DFT results

compound  symmetry  case  method  calculated E_gap [eV]
Ti5C4O  Immm  (001) surface, 7.6 Å film  r2SCAN  0.00
Pd2Ni6N  -  (111) film, about 8 Å thick (on the ordered crystal's own axes)  LDA  0.00
Sc2Al3SiGe  Cm  -  HSE06  0.00
K2NiF4-type Ca2SiO4  I4/mmm  -  HLE17  5.27